crystal  symmetry  case  functional  remark  D(E) averaged from about 0.2 eV below to about 0.2 eV above EF [states/eV per atom]
Sc2SbS (11-20) surface  R3m  d_slab = 3.7 Å  HSEsol  -  0.425
Sc2CuS  -  (110) film, about 10 Å thick (on the ordered crystal's own axes)  r2SCAN meta-GGA  -  0.675
Sr2CuO2ClBr (100) surface  I4mm  d_slab = 9.8 Å  r2SCAN meta-GGA  -  0.250
Ti5Te4 (110) surface  I4/m  d_slab = 21.4 Å  HSE06 hybrid DFT  -  0.539
Ca2YGa6 (10-10) surface  P6/mmm  d_slab = 12.7 Å  r2SCAN meta-GGA  doubtful  0.430
WPt2 (001) surface  Cmcm  d_slab = 11.3 Å  DFT (PBEsol)  -  0.525
Au2AgZn (110) surface  P4/mmm  d_slab = 8.5 Å  SCAN+rVV10  -  0.251
Rh4NiIn5 (101) surface  P4/mmm  d_slab = 9.2 Å  HSE06 hybrid DFT  -  0.459